tin at the Σ9 (114)[1-10] symmetric tilt grain boundary in bcc molybdenum (1 solute atom per 0.84 nm²) was studied in r2SCAN meta-GGA (remark: not checked against measurements), where its energy change on moving the solute from a substitutional site in bulk Mo to the free-surface site where cleavage leaves it equals -2.52 eV.